Simulation summary

Q: What does DFT-PBE give for CrC [Fm-3m]?
A: The N(E) within ~0.4 eV of EF is 0.825 states/eV per atom, the electron spin polarization in an energy window around EF is 45.48 % and the maximum local spin moment is 1.329 μB.

Task: estimate the PW91 result for SnGe6Pb [P3m1, No. 156].
Answer: N(E) within ~0.4 eV of EF 0.117 states/eV per atom

Task: estimate the PW91 result for WMoAl10 [P312].
Answer: N(E) within ~0.4 eV of EF 0.193 states/eV per atom

Q: What does DFT-PBEsol give for a neutral missing C atom (V_C) in HfZrC2 [R-3m, No. 166] (28-atom host supercell)?
A: The N(E) within ~0.4 eV of EF is 0.194 states/eV per atom.

Task: estimate the DFT-r2SCAN result for a neutral missing Li atom (V_Li) in LiFeP [P4/nmm, No. 129] (24-atom host supercell).
Answer: N(E) within ~0.4 eV of EF 0.656 states/eV per atom

Task: estimate the DFT (LDA) result for Zr2Rh [I4/mcm, No. 140].
Answer: N(E) within ~0.4 eV of EF 1.268 states/eV per atom

Task: estimate the DFT-PBEsol result for Zr2NiAs2 [P63/mmc, No. 194].
Answer: N(E) within ~0.4 eV of EF 0.245 states/eV per atom

Q: What does DFT-r2SCAN give for an As atom occupying a C lattice site (As_C) in Si3C [P-1, No. 2] (on 1 of 8 sublattice sites)?
A: The N(E) within ~0.4 eV of EF is 0.136 states/eV per atom.

Q: What does DFT (LDA) give for Ru?
A: The N(E) within ~0.4 eV of EF is 0.842 states/eV per atom.

Task: estimate the DFT-PBEsol result for a Cd atom occupying an In lattice site (Cd_In) in Pt5InP [P4/mmm, No. 123] (on 1 of 4 sublattice sites).
Answer: N(E) within ~0.4 eV of EF 0.255 states/eV per atom

Task: estimate the DFT-PBEsol result for Hf2Zr3TiN6 [P3m1, No. 156].
Answer: N(E) within ~0.4 eV of EF 0.334 states/eV per atom

Q: What does revTPSS give for a Bi atom occupying a Ge lattice site (Bi_Ge) (6-fold site) in ZrSi2-type HfGe2 (25% Bi-doped)?
A: The N(E) within ~0.4 eV of EF is 0.457 states/eV per atom.

Q: What does DFT-PBE give for a neutral missing Ge atom (V_Ge) in Si4C3Ge [Amm2, No. 38] (32-atom host supercell)?
A: The N(E) within ~0.4 eV of EF is 0.110 states/eV per atom.

Q: What does optB88-vdW give for Co3Ni2Si10 [R-3m, No. 166]?
A: The N(E) within ~0.4 eV of EF is 0.240 states/eV per atom.

Q: What does PW91 give for SrNbO3 [R-3m, No. 166]?
A: The N(E) within ~0.4 eV of EF is 0.237 states/eV per atom.

Q: What does DFT-PBEsol give for a neutral missing Si atom (V_Si) (site 1 of 5) in Ti8Si7Ge [P2/m, No. 10] (32-atom host supercell)?
A: The N(E) within ~0.4 eV of EF is 0.671 states/eV per atom.